Q: What does r2SCAN give for the 119Sn Mössbauer spectrum of Y3Pd2PtSn3 (P-62m)?
A: The Sn IS vs. CaSnO3 or SnO2 is 1.65 mm/s, the electric quadrupole splitting at the tin nucleus is 0.79 mm/s, the electric field gradient Vzz at Sn is -8.32 ×10²¹ V/m² and the quadrupole asymmetry parameter for tin is 0.97.

Q: What does r2SCAN+rVV10 give for the 119Sn Mössbauer spectrum of Cs4SnS4 (P42/nmc)?
A: The Sn IS vs. CaSnO3 or SnO2 is 1.25 mm/s, the electric quadrupole splitting at the tin nucleus is -0.08 mm/s, the electric field gradient Vzz at Sn is 0.96 ×10²¹ V/m² and the quadrupole asymmetry parameter for tin is 0.00.

Task: estimate the r2SCAN result for the 119Sn Mössbauer spectrum of Sc3NiGa3Sn2 (P-62m).
Answer: Sn IS vs. CaSnO3 or SnO2 1.81 mm/s, electric quadrupole splitting at the tin nucleus 1.15 mm/s, electric field gradient Vzz at Sn -13.9 ×10²¹ V/m² and quadrupole asymmetry parameter for tin 0.00

Q: What does r2SCAN give for the 119Sn Mössbauer spectrum of K10SrSn12 (I-43m)?
A: The Sn IS vs. CaSnO3 or SnO2 is 2.27 mm/s, the electric quadrupole splitting at the tin nucleus is 0.89 mm/s, the electric field gradient Vzz at Sn is -9.54 ×10²¹ V/m² and the quadrupole asymmetry parameter for tin is 0.90.